When a surface Si atom (bonded to 3 Co and 3 Si, and to O of the adsorbate; 0.1 Å below the adsorbate-free surface's top heavy atom) beside intact adsorbed EtCOOH on CoSi<sub>2</sub>(111) (bare, Si-Co-Si termination) (coverage 0.91 per nm²) is calculated with r²SCAN+rVV10 (remark: at best metastable, as a reacted form is lower), the shortest Si-Co bond distance is 2.26 Å, the distance from Si to its farthest bonded Co neighbor is 2.29 Å, the shortest Si–Si bond is 2.56 Å, the longest Si-Si bond distance is 2.58 Å and the d(Si–O_ads) is 1.81 Å.